formula; space group; system; functional; remark; result; expt.
AgCu2In4; Fmm2; -; GGA-PBEsol; -; density of states N(E) averaged over approximately E_F ± 0.4 eV 0.372 states/eV per atom; -
LaOH(11-20) surface; R-3m; 6.0 Å thick; GGA-PBEsol; -; conduction band minimum below the vacuum level 1.33 eV; -
YInO3; P63cm; ruthenium substitutional on indium (Ru_In), 1 out of 6; r2SCAN+D3(BJ)-ATM; doubtful: differences from other cells or methods may come from unequal k-meshes, smearings or other settings; largest single-site spin moment (m_max) 1.754 μB; -
Ca2HfPbO6(010) surface; P21/c; 5.8 Å thick; r²SCAN; -; valence band maximum below the vacuum level 5.77 eV; -
MgCd3S2Se2; R3m; -; PBE0-1/3; -; "computed largest energy gap near the Fermi level 3.037 eV; computed HOMO-LUMO gap 3.037 eV"; -
SrCaMgAsSb(110) surface; Cmc21; 8.7 Å thick; vdW-DF3-opt2; doubtful: it includes the strain energy of another functional's geometry; surface formation energy 0.96 J/m^2; -
SrSnS2; P21/m; (100) surface, 8.4 Å film; HSE; -; conduction band minimum below the vacuum level 2.96 eV; -
Sc2TiSnN; P4/mmm; phosphorus substitutional on nitrogen (P_N), 1 out of 6; GGA-PBEsol; -; density of states N(E) averaged over approximately E_F ± 0.4 eV 0.828 states/eV per atom; -
Sr2PdCuAs4; -; film with its surfaces parallel to the (110) planes, thickness: approx. 8 Å, indexing: ordered cell, substitution: Ni for outermost Pd; HSE; -; computed electronic band gap 0.00 eV; -
Pd5Te; C2/m; -; HSE; -; computed electronic band gap 0.00 eV; Pd5Te (phase not stated): band gap 0 eV (a metal, no gap)
BaMgAsH(11-20) surface; P3m1; 9.0 Å thick; HSE; -; surface formation energy 0.71 J/m^2; -
YInGa4N6; Cm; carbon substitutional on nitrogen (C_N) (site 3 of 4), doped with 16.7% carbon; GGA-PBEsol; doubtful; "total spin magnetic moment of the cell 0.401 μB; largest single-site spin moment (m_max) 0.124 μB"; -
Sr2MgAu4Ge3; P-4m2; neutral interstitial oxygen atom (O_i), 30-site supercell, all Δμ = 0 relative to the elemental phases; r²SCAN; -; E_form -2.94 eV; -
Pd5InGe; P4/mmm; neutral germanium vacancy (V_Ge), periodic cell with 28 atoms; r2SCAN+rVV10; -; density of states N(E) averaged over approximately E_F ± 0.4 eV 0.480 states/eV per atom; -
GeSi3C3Sn; Pm; -; GGA-PBEsol; -; density of states N(E) averaged over approximately E_F ± 0.4 eV 0.127 states/eV per atom; -
orthorhombic ZnGeN2; Pna21; gold substitutional on zinc (Au_Zn), 1 out of 8; r²SCAN; -; "total spin magnetic moment of the cell 1 μB; largest single-site spin moment (m_max) 0.321 μB"; -
La3ZnIn2(10-10) surface; P-3m1; 4.7 Å thick; r²SCAN; -; electron work function 2.91 eV; -
Hf3TiS2Se6; C2/m; two-dimensional crystal, number of layers: 1; optPBE-vdW; -; valence band maximum below the vacuum level 5.68 eV; -
TlCrO2Cl2; Pmm2; two-dimensional crystal, number of layers: 1; vdW-DF2; doubtful; conduction band minimum below the vacuum level 6.71 eV; -
trigonal Li2ZrF6; -; -; HSE; -; computed electronic band gap 9.15 eV; -
Ba2Pt3; -; film with its surfaces parallel to the (110) planes, roughly 7 angstroms thick; LDA; -; density of states N(E) averaged over approximately E_F ± 0.2 eV 0.492 states/eV per atom; -
TaW3S5Se3; P1; neutral Se-on-S antisite (site 2 of 5), 24-atom cell; HISS; doubtful: the average over energy may be far from the value at the Fermi level itself, and can even change the other way; density of states N(E) averaged over approximately E_F ± 0.4 eV 0.105 states/eV per atom; -
Ni12Sn3Bi; P4/mmm; zinc substitutional on nickel (Zn_Ni) (site 3 of 5), doped with 4.17% zinc; r²SCAN; -; "unit-cell parameter a 3.746 Å; lattice parameter c 14.72 Å; mean distance between the dopant and its 12 nearest neighbours 2.624 Å; relative change in volume per atom 1.000 %"; -
La2Y2AlGa3; P-4m2; -; r²SCAN; -; ΔH_f -0.59 eV/atom; -